Q: What does ωB97X-D3(BJ) give for gaseous ZnEt2(SMe2) (name: (dimethyl sulfide)diethylzinc)?
A: The Zn-C distance (center to ligand) is 1.974 Å, the Zn-S distance is 2.691 Å, the C-Zn-C angle is 164 degrees and the C-Zn-S angle is 98 degrees.

Q: What does ωB97X-D3(BJ) give for gaseous Zn(CH2SiMe3)Cl⁺ (doublet, cation of: chloro(trimethylsilylmethyl)zinc)?
A: The Zn-C distance (center to ligand) is 2.020 Å, the Zn-Cl distance is 2.062 Å and the C-Zn-Cl angle is 178 degrees.